Simulation summary

| Formula | Case | Functional | Remark | out-of-plane IR intensity per cell [km/mol] |
|---|---|---|---|---|
| bare (0001) surface of β-Si₃N₄ | band of the twist of CH2 bonded to C and N (mixed with the wag of CH2 bonded to C and N; the higher in wavenumber of 2 such; 3 modes per cell) at the reacting site after the step Hf(NEtMe)4 → Hf(NEtMe)3* + NEtMe*, cell area 1.5 nm² | r2SCAN+rVV10 | not checked against measurements; the product may have lower forms | 1.1 |